Calculated properties

We ran hybrid DFT (HSE06) on the scandium-lithium pair (Sc_Ga–Li_Ga) in wurtzite gallium mononitride (charge -1, spin 1/2, about C1 symmetry, nucleus: Ga with 4 N at 1.93 to 1.95 Å, 1.94 Å from the atom with the most spin, the higher in isotropic coupling's size of 2 such) (remark: the isotropic part lacks core polarization) and found that its ⁶⁹Ga A-tensor eigenvalue of least magnitude is -99.5 MHz, its ⁶⁹Ga principal hyperfine coupling constant (second largest in magnitude) is -100 MHz and its ⁶⁹Ga principal hyperfine coupling constant (largest in magnitude) is -102 MHz.